Compound; System; Theory; Remark; Result
CH2C(O)CHC(CH)O* + O* → CHC(O)CHC(CH)O* + OH* on Ir(100); -; rev-vdW-DF2; -; "length of the breaking C-H bond in the transition state 1.52 Å; length of the forming H-O bond in the transition state 1.18 Å; magnitude of the TS imaginary frequency with the slab atoms held fixed 1294 cm-1; net Bader charge of the adsorbate at the transition state -1.61 e; zero-point energy correction to the forward activation energy -0.17 eV"
the reaction Ru(CH3)Cp(CO)2* → Ru(cyclo[CCHCHCHCH])(CH3)(CO)2* + H* on Ru(0001) precovered with 6.3 CH3 per nm²; 1.59 nm² cell; rev-vdW-DF2; "the layer rearranges into a higher form than its reference, and a lower one may exist; the search may have missed a lower arrangement of the layer"; "length of the breaking C-H bond in the transition state 1.53 Å; magnitude of the TS imaginary frequency with the slab atoms held fixed 826 cm-1; net Bader charge of the adsorbate at the transition state -1.17 e; zero-point energy correction to the forward activation energy -0.16 eV"